{"formula": "CaTaGe", "sg": "P4/nmm, #129", "case": "neutral interstitial C atom (C(i)), 24-atom host supercell", "xc": "r2SCAN+SOC", "N(E) within ~0.4 eV of EF [states/eV per atom]": 0.249}
{"formula": "K2NaGaH6", "sg": "Fm-3m, #225", "xc": "PBEsol", "volume per atom [Å³/atom]": 12.9}
{"formula": "SrAg2SnS4", "sg": "I222, #23", "xc": "r2SCAN", "volume per atom [Å³/atom]": 24.0}
{"formula": "CaRhP", "sg": "P213, #198", "xc": "PBEsol", "calculated band-gap energy [eV]": 0.00}
{"formula": "Ir3B2", "sg": "Fdd2, #43", "case": "(010) slab, 9.0 Å thick film", "xc": "HSE06", "calculated band-gap energy [eV]": 0.00}
{"formula": "Mg3PdAl3SnGe", "sg": "P-6, #174", "xc": "MACE-MPA-0 (machine-learned potential)", "bulk modulus B0 [GPa]": 69}
{"formula": "CsNaPH", "sg": "P3m1", "case": "Ca substituting for Na, 1 in 9", "xc": "LDA", "remark": "doubtful: it includes the strain energy of another functional's geometry", "ΔE_sub [eV]": 0.00}
{"formula": "VMo2O8", "sg": "P-3m1", "xc": "vdW-DF2", "formation energy [eV atom⁻¹]": -2.41}
{"formula": "In4AlN5", "sg": "Cm", "case": "(010) surface, 5.1 Å film", "xc": "r2SCAN+D3(BJ)", "electron affinity (EA) [eV]": 4.45}
{"formula": "PbZrO3", "sg": "Imma, #74", "case": "Ga substitutional on Pb (Ga(Pb)), 1 of 8 replaced", "xc": "r2SCAN+rVV10", "remark": "doubtful: differences from other cells or methods may come from unequal k-meshes, smearings or other settings", "largest on-site spin moment [μB]": 0.168}
{"formula": "Gd2Ge2O7", "sg": "C2/m, #12", "xc": "PBEsol", "remark": "doubtful", "average electron effective mass [m_0]": 1.63}
{"formula": "Co2Pt2NiAl", "sg": "C2/m, #12", "case": "(010) slab, 5.5 Å thick film", "xc": "vdW-DF-cx", "work function [eV]": 4.87}
{"formula": "YFeI", "sg": "C2/m", "xc": "rev-vdW-DF2", "N(E) within ~0.4 eV of EF [states/eV per atom]": 0.612, "spin polarization near the Fermi level [%]": 11.03, "largest on-site spin moment [μB]": 1.240}
{"formula": "BaIrGa2", "sg": "P63/mmc, #194", "case": "neutral Ba-site vacancy (V(Ba)), 32-atom host supercell", "xc": "r2SCAN", "average outward displacement of the defect's nearest neighbors [angstrom]": 0.005, "largest atomic shift in the host crystal [angstrom]": 0.155}
{"formula": "ScTlGeCl6", "case": "(11-20) film, about 10 Å thick (on the ordered crystal's own axes), with F for the outermost Cl", "xc": "HSE06", "calculated band-gap energy [eV]": 4.23}
{"formula": "Cs4PtO4", "sg": "I4/m, #87", "case": "(100) slab, 8.5 Å thick film", "xc": "PBEsol", "γ_surf [J/m²]": 0.34}